Computed values

4H-SiC [P63mc], Br on C's site, 4H polytype, hexagonal (h) C site, charge +3, no free-carrier scattering, 1e20 defects/cm³
functional: PBEsol (partly with r2SCAN force constants) + T-matrix and Boltzmann transport
remark: the same calculation in r2SCAN missed its lab check on dopants that give free carriers; the defect's scattering is probably a little low; from a small supercell, whose images affect the defect strongly
mean defect scattering rate of 2 THz phonons: 0.86 ns⁻¹
mean defect scattering rate of 3 THz phonons: 7.9 ns⁻¹
mean defect scattering rate of 4 THz phonons: 110 ns⁻¹
mean defect scattering rate of 6 THz phonons: 110 ns⁻¹
mean defect scattering rate of 8 THz phonons: 120 ns⁻¹
mean defect scattering rate of 12 THz phonons: 89 ns⁻¹